crystal & symmetry & system & theory & density ρ [g/cm^3] & cohesion energy [eV per atom] \\
\hline
Lu2TiO5 & P21/c & no spin & r2SCAN & 8.41 & 7.11 \\